DFT results

Q: What does Boltzmann equation in r²SCAN, with Ca's mass set to 87.6 give for Ca2Hf7O16 (R-3) (temperature: 300, grain: 20, mass of: Ca, mass: 87.6)?
A: The share of κ_lat due to interband phonon tunnelling at 300 K (r2SCAN, Boltzmann equation, mass substitution on one element) is 14.09 %, the relative weight of four-phonon processes in the scattering of heat-conducting phonons at 300 K after changing the mass of one atomic species (r2SCAN Boltzmann transport) is 5.6 %, the mean free path above which phonons carry half of the heat at 300 K (Boltzmann transport equation, r²SCAN, altered mass for one element) is 38.2 nm, the κL along a at 300 K (BTE, r2SCAN, one element's mass modified) is 4.62 W/mK, the κl,b (300 K, BTE, r2SCAN, mass substitution on one element) is 4.62 W/mK and the c-axis lattice thermal conductivity at 300 K from the Boltzmann transport equation in r2SCAN with the atomic mass of one element altered is 4.67 W/mK.

Q: What does Boltzmann equation in r²SCAN, with S's mass set to 79 give for Mg2SeS (Pna21) (temperature: 300, mass of: S, mass: 79.0)?
A: The share of κ_lat due to interband phonon tunnelling at 300 K (r2SCAN, Boltzmann equation, mass substitution on one element) is 1.44 %, the relative weight of four-phonon processes in the scattering of heat-conducting phonons at 300 K after changing the mass of one atomic species (r2SCAN Boltzmann transport) is 14.6 %, the mean free path above which phonons carry half of the heat at 300 K (Boltzmann transport equation, r²SCAN, altered mass for one element) is 80.0 nm, the κL along a at 300 K (BTE, r2SCAN, one element's mass modified) is 18.84 W/mK, the κl,b (300 K, BTE, r2SCAN, mass substitution on one element) is 18.97 W/mK and the c-axis lattice thermal conductivity at 300 K from the Boltzmann transport equation in r2SCAN with the atomic mass of one element altered is 21.89 W/mK.

Q: What does Boltzmann equation in r²SCAN, with Ca's mass set to 300 give for Ca2Sn (Pnma) (temperature: 300, mass of: Ca, mass: 300.0)?
A: The share of κ_lat due to interband phonon tunnelling at 300 K (r2SCAN, Boltzmann equation, mass substitution on one element) is 7.82 %, the relative weight of four-phonon processes in the scattering of heat-conducting phonons at 300 K after changing the mass of one atomic species (r2SCAN Boltzmann transport) is 7.9 %, the mean free path above which phonons carry half of the heat at 300 K (Boltzmann transport equation, r²SCAN, altered mass for one element) is 15.7 nm, the κL along a at 300 K (BTE, r2SCAN, one element's mass modified) is 0.72 W/mK, the κl,b (300 K, BTE, r2SCAN, mass substitution on one element) is 0.98 W/mK and the c-axis lattice thermal conductivity at 300 K from the Boltzmann transport equation in r2SCAN with the atomic mass of one element altered is 0.90 W/mK.

Task: estimate the Boltzmann equation in r²SCAN, with Al's mass set to 127.6 result for In3AlO6 (R-3) (temperature: 300, mass of: Al, mass: 127.6).
Answer: share of κ_lat due to interband phonon tunnelling at 300 K (r2SCAN, Boltzmann equation, mass substitution on one element) 4.96 %, relative weight of four-phonon processes in the scattering of heat-conducting phonons at 300 K after changing the mass of one atomic species (r2SCAN Boltzmann transport) 2.9 %, mean free path above which phonons carry half of the heat at 300 K (Boltzmann transport equation, r²SCAN, altered mass for one element) 114.8 nm, κL along a at 300 K (BTE, r2SCAN, one element's mass modified) 12.61 W/mK, κl,b (300 K, BTE, r2SCAN, mass substitution on one element) 12.61 W/mK and c-axis lattice thermal conductivity at 300 K from the Boltzmann transport equation in r2SCAN with the atomic mass of one element altered 10.80 W/mK

Task: estimate the Boltzmann equation in r²SCAN+rVV10, with Se's mass set to 127.6 result for Ga4GeSb2Se (I-42m) (temperature: 300, mass of: Se, mass: 127.6).
Answer: share of κ_lat due to interband phonon tunnelling at 300 K (r2SCAN, Boltzmann equation, mass substitution on one element) 1.12 %, relative weight of four-phonon processes in the scattering of heat-conducting phonons at 300 K after changing the mass of one atomic species (r2SCAN Boltzmann transport) 10.0 %, mean free path above which phonons carry half of the heat at 300 K (Boltzmann transport equation, r²SCAN, altered mass for one element) 184.1 nm, κL along a at 300 K (BTE, r2SCAN, one element's mass modified) 10.98 W/mK, κl,b (300 K, BTE, r2SCAN, mass substitution on one element) 10.98 W/mK and c-axis lattice thermal conductivity at 300 K from the Boltzmann transport equation in r2SCAN with the atomic mass of one element altered 10.83 W/mK

Q: What does Boltzmann equation in r²SCAN+rVV10, with N's mass set to 75 give for MgGa2SnN4 (I-42m) (temperature: 300, mass of: N, mass: 75.0)?
A: The share of κ_lat due to interband phonon tunnelling at 300 K (r2SCAN, Boltzmann equation, mass substitution on one element) is 0.30 %, the relative weight of four-phonon processes in the scattering of heat-conducting phonons at 300 K after changing the mass of one atomic species (r2SCAN Boltzmann transport) is 3.8 %, the mean free path above which phonons carry half of the heat at 300 K (Boltzmann transport equation, r²SCAN, altered mass for one element) is 151.7 nm, the κL along a at 300 K (BTE, r2SCAN, one element's mass modified) is 53.83 W/mK, the κl,b (300 K, BTE, r2SCAN, mass substitution on one element) is 53.83 W/mK and the c-axis lattice thermal conductivity at 300 K from the Boltzmann transport equation in r2SCAN with the atomic mass of one element altered is 54.40 W/mK.

Task: estimate the Boltzmann equation in r²SCAN, with Al's mass set to 87.6 result for monoclinic AlNbO4 (temperature: 300, mass of: Al, mass: 87.6).
Answer: share of κ_lat due to interband phonon tunnelling at 300 K (r2SCAN, Boltzmann equation, mass substitution on one element) 2.75 %, relative weight of four-phonon processes in the scattering of heat-conducting phonons at 300 K after changing the mass of one atomic species (r2SCAN Boltzmann transport) 3.4 %, mean free path above which phonons carry half of the heat at 300 K (Boltzmann transport equation, r²SCAN, altered mass for one element) 70.6 nm, κL along a at 300 K (BTE, r2SCAN, one element's mass modified) 12.55 W/mK, κl,b (300 K, BTE, r2SCAN, mass substitution on one element) 16.57 W/mK and c-axis lattice thermal conductivity at 300 K from the Boltzmann transport equation in r2SCAN with the atomic mass of one element altered 14.15 W/mK

Q: What does Boltzmann equation in r²SCAN+rVV10, with Hg's mass set to 112.4 give for HgCd3S4 (P-43m) (temperature: 300, mass of: Hg, mass: 112.4)?
A: The share of κ_lat due to interband phonon tunnelling at 300 K (r2SCAN, Boltzmann equation, mass substitution on one element) is 4.94 %, the relative weight of four-phonon processes in the scattering of heat-conducting phonons at 300 K after changing the mass of one atomic species (r2SCAN Boltzmann transport) is 45.3 %, the mean free path above which phonons carry half of the heat at 300 K (Boltzmann transport equation, r²SCAN, altered mass for one element) is 14.2 nm, the κL along a at 300 K (BTE, r2SCAN, one element's mass modified) is 2.59 W/mK, the κl,b (300 K, BTE, r2SCAN, mass substitution on one element) is 2.59 W/mK and the c-axis lattice thermal conductivity at 300 K from the Boltzmann transport equation in r2SCAN with the atomic mass of one element altered is 2.59 W/mK.

Task: estimate the Boltzmann equation in r²SCAN+rVV10, with Cd's mass set to 200.6 result for MgCd3Se4 (P-43m) (temperature: 300, mass of: Cd, mass: 200.6).
Answer: share of κ_lat due to interband phonon tunnelling at 300 K (r2SCAN, Boltzmann equation, mass substitution on one element) 3.00 %, relative weight of four-phonon processes in the scattering of heat-conducting phonons at 300 K after changing the mass of one atomic species (r2SCAN Boltzmann transport) 32.0 %, mean free path above which phonons carry half of the heat at 300 K (Boltzmann transport equation, r²SCAN, altered mass for one element) 112.8 nm, κL along a at 300 K (BTE, r2SCAN, one element's mass modified) 4.01 W/mK, κl,b (300 K, BTE, r2SCAN, mass substitution on one element) 4.01 W/mK and c-axis lattice thermal conductivity at 300 K from the Boltzmann transport equation in r2SCAN with the atomic mass of one element altered 4.01 W/mK

Task: estimate the Boltzmann equation in r²SCAN, with Rh's mass set to 27 result for spinel MgRh2O4 (temperature: 300, mass of: Rh, mass: 27.0).
Answer: share of κ_lat due to interband phonon tunnelling at 300 K (r2SCAN, Boltzmann equation, mass substitution on one element) 1.00 %, relative weight of four-phonon processes in the scattering of heat-conducting phonons at 300 K after changing the mass of one atomic species (r2SCAN Boltzmann transport) 3.0 %, mean free path above which phonons carry half of the heat at 300 K (Boltzmann transport equation, r²SCAN, altered mass for one element) 128.8 nm, κL along a at 300 K (BTE, r2SCAN, one element's mass modified) 55.12 W/mK, κl,b (300 K, BTE, r2SCAN, mass substitution on one element) 55.12 W/mK and c-axis lattice thermal conductivity at 300 K from the Boltzmann transport equation in r2SCAN with the atomic mass of one element altered 55.12 W/mK

Q: What does Boltzmann equation in r²SCAN, with Sc's mass set to 209 give for zircon-type ScVO4 (I41/amd) (temperature: 300, mass of: Sc, mass: 209.0)?
A: The share of κ_lat due to interband phonon tunnelling at 300 K (r2SCAN, Boltzmann equation, mass substitution on one element) is 17.42 %, the relative weight of four-phonon processes in the scattering of heat-conducting phonons at 300 K after changing the mass of one atomic species (r2SCAN Boltzmann transport) is 14.7 %, the mean free path above which phonons carry half of the heat at 300 K (Boltzmann transport equation, r²SCAN, altered mass for one element) is 3.3 nm, the κL along a at 300 K (BTE, r2SCAN, one element's mass modified) is 2.59 W/mK, the κl,b (300 K, BTE, r2SCAN, mass substitution on one element) is 2.59 W/mK and the c-axis lattice thermal conductivity at 300 K from the Boltzmann transport equation in r2SCAN with the atomic mass of one element altered is 2.89 W/mK.

Q: What does Boltzmann equation in r²SCAN, with Li's mass set to 40 give for LiSi2N3 (Cmc21) (temperature: 300, mass of: Li, mass: 40.0)?
A: The share of κ_lat due to interband phonon tunnelling at 300 K (r2SCAN, Boltzmann equation, mass substitution on one element) is 2.00 %, the relative weight of four-phonon processes in the scattering of heat-conducting phonons at 300 K after changing the mass of one atomic species (r2SCAN Boltzmann transport) is 7.0 %, the mean free path above which phonons carry half of the heat at 300 K (Boltzmann transport equation, r²SCAN, altered mass for one element) is 171.3 nm, the κL along a at 300 K (BTE, r2SCAN, one element's mass modified) is 20.70 W/mK, the κl,b (300 K, BTE, r2SCAN, mass substitution on one element) is 23.81 W/mK and the c-axis lattice thermal conductivity at 300 K from the Boltzmann transport equation in r2SCAN with the atomic mass of one element altered is 26.10 W/mK.

Task: estimate the Boltzmann equation in r²SCAN, with Zn's mass set to 24.3 result for ZnSeO3 (Pnma) (temperature: 300, mass of: Zn, mass: 24.3).
Answer: share of κ_lat due to interband phonon tunnelling at 300 K (r2SCAN, Boltzmann equation, mass substitution on one element) 23.80 %, relative weight of four-phonon processes in the scattering of heat-conducting phonons at 300 K after changing the mass of one atomic species (r2SCAN Boltzmann transport) 10.9 %, mean free path above which phonons carry half of the heat at 300 K (Boltzmann transport equation, r²SCAN, altered mass for one element) 6.8 nm, κL along a at 300 K (BTE, r2SCAN, one element's mass modified) 2.34 W/mK, κl,b (300 K, BTE, r2SCAN, mass substitution on one element) 2.43 W/mK and c-axis lattice thermal conductivity at 300 K from the Boltzmann transport equation in r2SCAN with the atomic mass of one element altered 1.96 W/mK

Task: estimate the Boltzmann equation in r²SCAN+rVV10, with S's mass set to 86.3 result for 1T-PtS2 (temperature: 300, mass of: S, mass: 86.3).
Answer: share of κ_lat due to interband phonon tunnelling at 300 K (r2SCAN, Boltzmann equation, mass substitution on one element) 0.14 %, relative weight of four-phonon processes in the scattering of heat-conducting phonons at 300 K after changing the mass of one atomic species (r2SCAN Boltzmann transport) 3.9 %, mean free path above which phonons carry half of the heat at 300 K (Boltzmann transport equation, r²SCAN, altered mass for one element) 116.5 nm, κL along a at 300 K (BTE, r2SCAN, one element's mass modified) 87.77 W/mK, κl,b (300 K, BTE, r2SCAN, mass substitution on one element) 87.77 W/mK and c-axis lattice thermal conductivity at 300 K from the Boltzmann transport equation in r2SCAN with the atomic mass of one element altered 3.55 W/mK

Task: estimate the Boltzmann equation in r²SCAN+D4, with Se's mass set to 127.6 result for GeSeS (P21/c) (temperature: 300, mass of: Se, mass: 127.6).
Answer: share of κ_lat due to interband phonon tunnelling at 300 K (r2SCAN, Boltzmann equation, mass substitution on one element) 3.00 %, relative weight of four-phonon processes in the scattering of heat-conducting phonons at 300 K after changing the mass of one atomic species (r2SCAN Boltzmann transport) 15.0 %, mean free path above which phonons carry half of the heat at 300 K (Boltzmann transport equation, r²SCAN, altered mass for one element) 27.6 nm, κL along a at 300 K (BTE, r2SCAN, one element's mass modified) 0.88 W/mK, κl,b (300 K, BTE, r2SCAN, mass substitution on one element) 2.04 W/mK and c-axis lattice thermal conductivity at 300 K from the Boltzmann transport equation in r2SCAN with the atomic mass of one element altered 3.62 W/mK

Q: What does Boltzmann equation in r²SCAN+rVV10, with Be's mass set to 112.4 give for MgBe2Te3 (Cmc21) (temperature: 300, mass of: Be, mass: 112.4)?
A: The share of κ_lat due to interband phonon tunnelling at 300 K (r2SCAN, Boltzmann equation, mass substitution on one element) is 1.00 %, the relative weight of four-phonon processes in the scattering of heat-conducting phonons at 300 K after changing the mass of one atomic species (r2SCAN Boltzmann transport) is 9.0 %, the mean free path above which phonons carry half of the heat at 300 K (Boltzmann transport equation, r²SCAN, altered mass for one element) is 120.3 nm, the κL along a at 300 K (BTE, r2SCAN, one element's mass modified) is 8.60 W/mK, the κl,b (300 K, BTE, r2SCAN, mass substitution on one element) is 9.98 W/mK and the c-axis lattice thermal conductivity at 300 K from the Boltzmann transport equation in r2SCAN with the atomic mass of one element altered is 9.35 W/mK.

Q: What does Boltzmann equation in r²SCAN, with Mg's mass set to 121.8 give for MgSb2O6 (P42/mnm) (temperature: 300, mass of: Mg, mass: 121.8)?
A: The share of κ_lat due to interband phonon tunnelling at 300 K (r2SCAN, Boltzmann equation, mass substitution on one element) is 0.93 %, the relative weight of four-phonon processes in the scattering of heat-conducting phonons at 300 K after changing the mass of one atomic species (r2SCAN Boltzmann transport) is 3.8 %, the mean free path above which phonons carry half of the heat at 300 K (Boltzmann transport equation, r²SCAN, altered mass for one element) is 110.1 nm, the κL along a at 300 K (BTE, r2SCAN, one element's mass modified) is 25.30 W/mK, the κl,b (300 K, BTE, r2SCAN, mass substitution on one element) is 25.30 W/mK and the c-axis lattice thermal conductivity at 300 K from the Boltzmann transport equation in r2SCAN with the atomic mass of one element altered is 27.91 W/mK.

Q: What does Boltzmann equation in r²SCAN+rVV10, with Pb's mass set to 118.7 give for Pb2P2Se6 (P21/c) (temperature: 300, mass of: Pb, mass: 118.7)?
A: The share of κ_lat due to interband phonon tunnelling at 300 K (r2SCAN, Boltzmann equation, mass substitution on one element) is 33.97 %, the relative weight of four-phonon processes in the scattering of heat-conducting phonons at 300 K after changing the mass of one atomic species (r2SCAN Boltzmann transport) is 23.4 %, the mean free path above which phonons carry half of the heat at 300 K (Boltzmann transport equation, r²SCAN, altered mass for one element) is 12.4 nm, the κL along a at 300 K (BTE, r2SCAN, one element's mass modified) is 0.47 W/mK, the κl,b (300 K, BTE, r2SCAN, mass substitution on one element) is 0.43 W/mK and the c-axis lattice thermal conductivity at 300 K from the Boltzmann transport equation in r2SCAN with the atomic mass of one element altered is 0.53 W/mK.

Task: estimate the Boltzmann equation in r²SCAN+rVV10, with Hg's mass set to 112.4 result for Mg3HgTe4 (P-43m) (temperature: 300, mass of: Hg, mass: 112.4).
Answer: share of κ_lat due to interband phonon tunnelling at 300 K (r2SCAN, Boltzmann equation, mass substitution on one element) 3.19 %, relative weight of four-phonon processes in the scattering of heat-conducting phonons at 300 K after changing the mass of one atomic species (r2SCAN Boltzmann transport) 27.7 %, mean free path above which phonons carry half of the heat at 300 K (Boltzmann transport equation, r²SCAN, altered mass for one element) 41.5 nm, κL along a at 300 K (BTE, r2SCAN, one element's mass modified) 3.15 W/mK, κl,b (300 K, BTE, r2SCAN, mass substitution on one element) 3.15 W/mK and c-axis lattice thermal conductivity at 300 K from the Boltzmann transport equation in r2SCAN with the atomic mass of one element altered 3.15 W/mK

Q: What does Boltzmann equation in r²SCAN+rVV10, with Ca's mass set to 24.3 give for CaMgZnAs2 (P3m1) (temperature: 300, mass of: Ca, mass: 24.3)?
A: The share of κ_lat due to interband phonon tunnelling at 300 K (r2SCAN, Boltzmann equation, mass substitution on one element) is 2.05 %, the relative weight of four-phonon processes in the scattering of heat-conducting phonons at 300 K after changing the mass of one atomic species (r2SCAN Boltzmann transport) is 7.4 %, the mean free path above which phonons carry half of the heat at 300 K (Boltzmann transport equation, r²SCAN, altered mass for one element) is 34.3 nm, the κL along a at 300 K (BTE, r2SCAN, one element's mass modified) is 5.24 W/mK, the κl,b (300 K, BTE, r2SCAN, mass substitution on one element) is 5.24 W/mK and the c-axis lattice thermal conductivity at 300 K from the Boltzmann transport equation in r2SCAN with the atomic mass of one element altered is 3.74 W/mK.

Task: estimate the Boltzmann equation in r²SCAN+rVV10, with Cd's mass set to 31 result for CdP4 (P21/c) (temperature: 300, mass of: Cd, mass: 31.0).
Answer: share of κ_lat due to interband phonon tunnelling at 300 K (r2SCAN, Boltzmann equation, mass substitution on one element) 14.17 %, relative weight of four-phonon processes in the scattering of heat-conducting phonons at 300 K after changing the mass of one atomic species (r2SCAN Boltzmann transport) 27.6 %, mean free path above which phonons carry half of the heat at 300 K (Boltzmann transport equation, r²SCAN, altered mass for one element) 5.2 nm, κL along a at 300 K (BTE, r2SCAN, one element's mass modified) 1.56 W/mK, κl,b (300 K, BTE, r2SCAN, mass substitution on one element) 1.87 W/mK and c-axis lattice thermal conductivity at 300 K from the Boltzmann transport equation in r2SCAN with the atomic mass of one element altered 2.08 W/mK

Q: What does Boltzmann equation in r²SCAN+rVV10, with As's mass set to 209 give for Al2BiAs (I-42d) (temperature: 300, mass of: As, mass: 209.0)?
A: The share of κ_lat due to interband phonon tunnelling at 300 K (r2SCAN, Boltzmann equation, mass substitution on one element) is 0.59 %, the relative weight of four-phonon processes in the scattering of heat-conducting phonons at 300 K after changing the mass of one atomic species (r2SCAN Boltzmann transport) is 17.8 %, the mean free path above which phonons carry half of the heat at 300 K (Boltzmann transport equation, r²SCAN, altered mass for one element) is 243.0 nm, the κL along a at 300 K (BTE, r2SCAN, one element's mass modified) is 28.68 W/mK, the κl,b (300 K, BTE, r2SCAN, mass substitution on one element) is 28.68 W/mK and the c-axis lattice thermal conductivity at 300 K from the Boltzmann transport equation in r2SCAN with the atomic mass of one element altered is 24.40 W/mK.

Task: estimate the Boltzmann equation in r²SCAN+rVV10, with Y's mass set to 45 result for LaY3S6 (P21/m) (temperature: 300, mass of: Y, mass: 45.0).
Answer: share of κ_lat due to interband phonon tunnelling at 300 K (r2SCAN, Boltzmann equation, mass substitution on one element) 7.91 %, relative weight of four-phonon processes in the scattering of heat-conducting phonons at 300 K after changing the mass of one atomic species (r2SCAN Boltzmann transport) 4.1 %, mean free path above which phonons carry half of the heat at 300 K (Boltzmann transport equation, r²SCAN, altered mass for one element) 25.3 nm, κL along a at 300 K (BTE, r2SCAN, one element's mass modified) 2.75 W/mK, κl,b (300 K, BTE, r2SCAN, mass substitution on one element) 5.40 W/mK and c-axis lattice thermal conductivity at 300 K from the Boltzmann transport equation in r2SCAN with the atomic mass of one element altered 3.64 W/mK

Q: What does Boltzmann equation in r²SCAN, with La's mass set to 88.9 give for orthorhombic LaScO3 (Pnma) (temperature: 300, mass of: La, mass: 88.9)?
A: The share of κ_lat due to interband phonon tunnelling at 300 K (r2SCAN, Boltzmann equation, mass substitution on one element) is 9.15 %, the relative weight of four-phonon processes in the scattering of heat-conducting phonons at 300 K after changing the mass of one atomic species (r2SCAN Boltzmann transport) is 8.0 %, the mean free path above which phonons carry half of the heat at 300 K (Boltzmann transport equation, r²SCAN, altered mass for one element) is 50.8 nm, the κL along a at 300 K (BTE, r2SCAN, one element's mass modified) is 4.74 W/mK, the κl,b (300 K, BTE, r2SCAN, mass substitution on one element) is 5.66 W/mK and the c-axis lattice thermal conductivity at 300 K from the Boltzmann transport equation in r2SCAN with the atomic mass of one element altered is 5.50 W/mK.